r2SCAN gives FeReN2 (P63/mmc, hexagonal) an energy of formation of 0.03 eV/atom.
r2SCAN gives CaBeC (P42/mmc, tetragonal) an energy of formation of -0.01 eV/atom.
r2SCAN predicts that CaNiSbH (Pnma, orthorhombic) has an energy of formation of -0.61 eV/atom.
r2SCAN gives MnRuH3 (R-3c) an energy of formation of -0.05 eV/atom.
r2SCAN predicts that Nowotny–Juza LiZnP has an energy of formation of -0.52 eV/atom.
r2SCAN+rVV10 predicts that Hf5VTe2 (I4/mcm) has an energy of formation of -0.42 eV/atom.
PBE gives tetragonal Mn3Ge (I4/mmm, tetragonal) an energy of formation of -0.11 eV/atom.
PBE predicts that βII-Li2CoSiO4 has an energy of formation of -2.07 eV/atom.
r2SCAN+rVV10 predicts that KTl2HgI5 (Cmc21, orthorhombic) has an energy of formation of -0.77 eV/atom.
r2SCAN predicts that NaCuMn2O6 (P63/mcm, hexagonal) has an energy of formation of -1.69 eV/atom.
r2SCAN+rVV10 predicts that Cs2LiAcCl6 (Fm-3m, cubic) has an energy of formation of -2.52 eV/atom.
r2SCAN predicts that CsFe2O3F (P6322, hexagonal) has an energy of formation of -1.94 eV/atom.
PBE gives CsInSn2S6 (C2/m) an energy of formation of -0.66 eV/atom.
r2SCAN+U+rVV10 gives K2MoCl6 (I4/m, tetragonal) an energy of formation of -1.68 eV/atom. As measured, K2MoCl6 (Fm-3m) has a formation enthalpy of -1475 kJ/mol (single crystal, 298 K).
PBE gives ordered LiBr0.2Cl0.8 (R3m, rhombohedral) an energy of formation of -1.80 eV/atom.
r2SCAN+rVV10 predicts that Cs2C7N10 (P1, triclinic) has an energy of formation of -0.14 eV/atom.